Calculated properties

silicon carbide (SiC) (space group F4̄3m), under uniaxial compression along [111], all other stress components relaxed by r2SCAN meta-GGA -> d(Si–C) of the most stretched bond at compressive strain ε_c = 22% 1.875 Å, d(Si–C) of the most stretched bond at compressive strain ε_c = 24% 1.885 Å, d(Si–C) of the most stretched bond at compressive strain ε_c = 26% 1.898 Å, d(Si–C) of the most stretched bond at compressive strain ε_c = 28% 1.930 Å